Simulation summary

- CsCuTeO3 (P21/m, monoclinic), temperature: 300: PBEsol share of the heat-carrying phonons' scattering that is by four-phonon collisions at 300 K by the Boltzmann equation in PBEsol 33 %, free path beyond which half of the heat is carried at 300 K by the Boltzmann equation in PBEsol 2.1 nm
- Ba2CaWO6 (I4/m), temperature: 300: PBEsol share of the heat-carrying phonons' scattering that is by four-phonon collisions at 300 K by the Boltzmann equation in PBEsol 28 %, free path beyond which half of the heat is carried at 300 K by the Boltzmann equation in PBEsol 1.3 nm
- NaZn2ScS4 (P-3m1), temperature: 300: PBEsol share of the heat-carrying phonons' scattering that is by four-phonon collisions at 300 K by the Boltzmann equation in PBEsol 9 %, free path beyond which half of the heat is carried at 300 K by the Boltzmann equation in PBEsol 22.4 nm
- CeThO4 (R-3m), temperature: 300: PBEsol share of the heat-carrying phonons' scattering that is by four-phonon collisions at 300 K by the Boltzmann equation in PBEsol 3 %, free path beyond which half of the heat is carried at 300 K by the Boltzmann equation in PBEsol 24.5 nm
- calcite-type indium(III) borate (R-3c, rhombohedral), temperature: 300: PBEsol share of the heat-carrying phonons' scattering that is by four-phonon collisions at 300 K by the Boltzmann equation in PBEsol 5 %, free path beyond which half of the heat is carried at 300 K by the Boltzmann equation in PBEsol 48.0 nm
- CoNbO4 (I41md, tetragonal), temperature: 300: PBEsol share of the heat-carrying phonons' scattering that is by four-phonon collisions at 300 K by the Boltzmann equation in PBEsol 4 %, free path beyond which half of the heat is carried at 300 K by the Boltzmann equation in PBEsol 39.7 nm